First-principles data

compound	space group	theory	formation energy [eV per atom]
CuSn2	#225	r2SCAN meta-GGA	0.10